DFT results

F-43m AlSb(110) on Fm-3m NaBr(100)
functional: r²SCAN+rVV10 with HSE06 band edges
valence offset (film less substrate): 3.26 eV
conduction offset (film less substrate): -0.521 eV

Au(110)/CdTe(110) junction, coincidence cell 2
functional: r²SCAN+rVV10
remark: this method failed a lab check: work of separation
work of separation: 1.04 J/m²

Pnma PtGe(101) on F-43m CuCl(110)
functional: r²SCAN+rVV10
shortest distance across: 2.47 Å
interface dipole: 0.154 eV

ZnCdTe (62.5% Zn)/ZnMgTe (75% Zn) heterostructure, (001) orientation, at the in-plane lattice constant of Zn0.75Cd0.25Te
functional: HSE06 with spin–orbit coupling
electron barrier from the first layer into the second: 0.276 eV
hole barrier from the first layer into the second: 0.212 eV
calculated first layer's gap: 1.62 eV
calculated second layer's gap: 2.11 eV